Calculated properties

GaAlP$_2$ in P3m1, trigonal, +1% biaxial strain parallel to (0001)
functional: rev-vdW-DF2
energy relative to the unstrained cell: 2.315 meV/atom
mean in-plane stress, positive in tension: 1.846 GPa

zinc-blende GaP in F$\bar{4}$3m, cubic, +1.5% biaxial (001) strain at constant perpendicular cell length
functional: MACE-MPA-0 (machine-learned potential)
energy relative to the unstrained cell: 5.213 meV/atom
mean in-plane stress, positive in tension: 2.600 GPa

rock-salt NaCl in Fm$\bar{3}$m, cubic, +1.5% biaxial strain parallel to (001)
functional: optB88-vdW
energy relative to the unstrained cell: 1.209 meV/atom
mean in-plane stress, positive in tension: 0.940 GPa

ZnGeN$_2$ in R$\bar{3}$m, rhombohedral, -2.4% biaxial strain parallel to (0001)
functional: PBEsol+D3
energy relative to the unstrained cell: 20.79 meV/atom
mean in-plane stress, positive in tension: -14.93 GPa

Cd2STe in P-4m2, -0.75% biaxial strain in the (001) plane
functional: PBE
energy relative to the unstrained cell: 0.398 meV/atom
mean in-plane stress, positive in tension: -0.319 GPa

InGaN$_2$ in P3m1, trigonal, -1% biaxial strain parallel to (0001)
functional: PBE
energy relative to the unstrained cell: 2.555 meV/atom
mean in-plane stress, positive in tension: -2.902 GPa

zinc-blende GaAs in F-43m, -3% biaxial strain in the (001) plane, other dimensions held
functional: Tersoff (force field)
energy relative to the unstrained cell: 23.56 meV/atom
mean in-plane stress, positive in tension: -5.965 GPa

antifluorite Na$_2$Te, -0.8% biaxial strain parallel to (001)
functional: PET-OMat-S (machine-learned potential)
energy relative to the unstrained cell: 0.409 meV/atom
mean in-plane stress, positive in tension: -0.260 GPa

GeSi$_3$ in P3m1, trigonal, -3% biaxial (0001) strain at constant perpendicular cell length
functional: Tersoff (force field)
energy relative to the unstrained cell: 28.48 meV/atom
mean in-plane stress, positive in tension: -7.831 GPa

rock-salt CaSe in Fm$\bar{3}$m, cubic, +2.4% biaxial strain parallel to (001)
functional: SevenNet-0 (machine-learned potential)
energy relative to the unstrained cell: 8.359 meV/atom
mean in-plane stress, positive in tension: 1.994 GPa

ScInN$_2$ in R$\bar{3}$m, rhombohedral, +1.2% biaxial strain parallel to (10$\bar{1}$0)
functional: MACE-MPA-0 (machine-learned potential)
energy relative to the unstrained cell: 3.208 meV/atom
mean in-plane stress, positive in tension: 3.416 GPa

2H-SiC in P63mc, +4.5% biaxial strain in the (10-10) plane, other dimensions held
functional: PBE
energy relative to the unstrained cell: 66.88 meV/atom
mean in-plane stress, positive in tension: 20.89 GPa

SiGe in P$\bar{3}$m1, trigonal, +2.4% uniaxial deformation along [0001]
functional: MACE-MPA-0 (machine-learned potential)
energy relative to the unstrained cell: 6.712 meV/atom
uniaxial stress, positive in tension: 4.025 GPa

fluorite CdF$_2$ in Fm$\bar{3}$m, cubic, +1.6% biaxial strain parallel to (001)
functional: r²SCAN
energy relative to the unstrained cell: 3.672 meV/atom
mean in-plane stress, positive in tension: 3.185 GPa

NiAs-type AuSn, -1.6% biaxial strain parallel to (11$\bar{2}$0)
functional: PET-MAD-S 1.6 (machine-learned potential)
energy relative to the unstrained cell: 3.551 meV/atom
mean in-plane stress, positive in tension: -1.571 GPa

anatase TiO$_2$, +1% biaxial strain parallel to (001)
functional: Buckingham (force field)
energy relative to the unstrained cell: 2.963 meV/atom
mean in-plane stress, positive in tension: 4.131 GPa

PbFCl-type CaFCl, +1.5% biaxial strain parallel to (001)
functional: r²SCAN
energy relative to the unstrained cell: 1.695 meV/atom
mean in-plane stress, positive in tension: 1.185 GPa

delafossite AgInO$_2$ in R$\bar{3}$m, rhombohedral, +2.4% biaxial strain parallel to (0001)
functional: PET-MAD-S 1.6 (machine-learned potential)
energy relative to the unstrained cell: 9.842 meV/atom
mean in-plane stress, positive in tension: 4.288 GPa

TiSiC$_2$ in P3m1, trigonal, -1% uniaxial deformation along [1$\bar{1}$00]
functional: MACE-MPA-0 (machine-learned potential)
energy relative to the unstrained cell: 0.600 meV/atom
uniaxial stress, positive in tension: -1.731 GPa

NiAs-type IrSn, -0.8% biaxial strain parallel to (0001)
functional: PET-OMat-S (machine-learned potential)
energy relative to the unstrained cell: 1.875 meV/atom
mean in-plane stress, positive in tension: -1.955 GPa

rhombohedral Al$_4$C$_3$, +1% biaxial (0001) strain at constant perpendicular cell length
functional: PBEsol
energy relative to the unstrained cell: 2.969 meV/atom
mean in-plane stress, positive in tension: 4.285 GPa

K$_4$ZnAs$_2$ in R$\bar{3}$m, rhombohedral, +1% biaxial strain parallel to (0001)
functional: LDA
energy relative to the unstrained cell: 0.852 meV/atom
mean in-plane stress, positive in tension: 0.400 GPa

Mg$_3$ZnO$_4$ in P4/mmm, tetragonal, -1.6% biaxial strain parallel to (001)
functional: PET-MAD-S 1.6 (machine-learned potential)
energy relative to the unstrained cell: 5.283 meV/atom
mean in-plane stress, positive in tension: -5.849 GPa

Pd in Fm-3m, +1.5% biaxial strain in the (001) plane
functional: MEAM (force field)
energy relative to the unstrained cell: 2.718 meV/atom
mean in-plane stress, positive in tension: 1.893 GPa

rock-salt LiCl in Fm-3m, +3.6% biaxial strain in the (001) plane, other dimensions held
functional: PBEsol
energy relative to the unstrained cell: 8.897 meV/atom
mean in-plane stress, positive in tension: 2.406 GPa

AlBP$_2$ in R3m, rhombohedral, +2% strain along the [11$\bar{2}$0] axis, no transverse cell relaxation
functional: PET-OMat-S (machine-learned potential)
energy relative to the unstrained cell: 3.460 meV/atom
uniaxial stress, positive in tension: 3.429 GPa

rhombohedral GeTe, +3% biaxial (11$\bar{2}$0) strain at constant perpendicular cell length
functional: RPBE
energy relative to the unstrained cell: 8.792 meV/atom
mean in-plane stress, positive in tension: 1.486 GPa

rock-salt NbC in Fm$\bar{3}$m, cubic, +1.5% uniaxial deformation along [001]
functional: MEAM (force field)
energy relative to the unstrained cell: 3.227 meV/atom
uniaxial stress, positive in tension: 5.718 GPa

CaC2-type BaO$_2$, +3% shear, axes [110] and [001]
functional: PET-MAD-S 1.6 (machine-learned potential)
energy relative to the unstrained cell: 1.474 meV/atom
shear stress: 0.971 GPa

CuAu-ordered GaAlAs$_2$, -1.2% biaxial strain parallel to (110)
functional: GFN1-xTB (tight binding)
energy relative to the unstrained cell: 1.756 meV/atom
mean in-plane stress, positive in tension: -1.043 GPa

hexagonal ZnTe in P6$_3$mc, hexagonal, +2.4% strain along the [0001] axis, no transverse cell relaxation
functional: PBEsol
energy relative to the unstrained cell: 4.310 meV/atom
uniaxial stress, positive in tension: 2.307 GPa

Ti in P6/mmm, +1% uniaxial strain along [1-100]
functional: GFN1-xTB (tight binding)
energy relative to the unstrained cell: 1.177 meV/atom
uniaxial stress, positive in tension: 1.513 GPa